crystal  space group  case  functional  remark  result
strontium pyrotantalate (Sr₂Ta₂O₇)  C2/m, no. 12  substitutional Cl on the O site (3-fold site), substituted fraction x = 1/21  optB86b-vdW  -  cell spin magnetic moment 1.002 Bohr magnetons
cadmium oxide (CdO)  Fm-3m, no. 225  substitutional Gd on the Cd site, substituted fraction x = 1/16  DFT-HSE06  -  cell spin magnetic moment 7.002 Bohr magnetons; maximum site-projected spin moment 6.872 Bohr magnetons
Pt₂B  P6₃/mmc, no. 194  substitutional Co on the Pt site, substituted fraction x = 1/16  rVV10  doubtful  cell spin magnetic moment 1.37 Bohr magnetons
ZrSn₃S₇Se  P1, no. 1  neutral S vacancy (site 6 of 7), simulation box of 24 atoms  DFT (LDA)  doubtful  cell spin magnetic moment 0.152 Bohr magnetons; maximum site-projected spin moment 0.025 Bohr magnetons
BTO (BaTiO₃)  C2/m, no. 12  neutral O vacancy (site 3 of 3), simulation box of 30 atoms  DFT-PBEsol  -  cell spin magnetic moment 2 Bohr magnetons; maximum site-projected spin moment 0.356 Bohr magnetons
NaLiTe  Pnma, no. 62  substitutional Br on the Te site, substituted fraction x = 1/8  DFT-HSE06  doubtful  cell spin magnetic moment 0.500 Bohr magnetons; maximum site-projected spin moment 0.009 Bohr magnetons
ferroelectric LiNbO3  R3c  La substituting for Nb, 1 in 8  r²SCAN+D3(BJ)  -  cell spin magnetic moment 2 Bohr magnetons; maximum site-projected spin moment 0.586 Bohr magnetons
CaRuO₄  I4₁, no. 80  neutral native Ca interstitial, simulation box of 24 atoms  DFT-r2SCAN  -  cell spin magnetic moment 2 Bohr magnetons; maximum site-projected spin moment 0.682 Bohr magnetons
SnSi₆  Cm, no. 8  neutral Sn vacancy (site 1 of 2), simulation box of 42 atoms  DFT (LDA)  -  cell spin magnetic moment 0.066 Bohr magnetons; maximum site-projected spin moment 0.011 Bohr magnetons
In7GaP5As3  P3m1  neutral P vacancy (site 3 of 5), 48-atom cell  HLE17  doubtful  cell spin magnetic moment 0.983 Bohr magnetons
Ni₂VPO₇  Cm, no. 8  substitutional Au on the Ni site, substituted fraction x = 1/6  DFT-r2SCAN  doubtful: two programs disagree under PBEsol  cell spin magnetic moment 11 Bohr magnetons
silver tetracyanoborate (AgBC₄N₄)  P-43m, no. 215  substitutional Co on the Ag site, substituted fraction x = 1/4  N12  -  cell spin magnetic moment 1.999 Bohr magnetons; maximum site-projected spin moment 1.831 Bohr magnetons